monoclinic HfO₂ in No. 14, Sn_Hf-Zr_Hf pair, charge 0, atom: Sn with 7 O at 2.04 to 2.39 Å, part of the defect by PBEsol ΔSCF on r2SCAN geometries (remark: such values missed their lab check, which had only other elements) → core-level Sn 3d binding-energy shift (relative to Sn on Hf's site at charge 0) 0.00 eV
RhSi in No. 62, V_Rh–Cl complex, chlorine with 4 Si and 1 Rh in its coordination shell by r2SCAN meta-GGA → Bader charge of Cl -0.84 e, Bader volume of Cl 17.0 Å³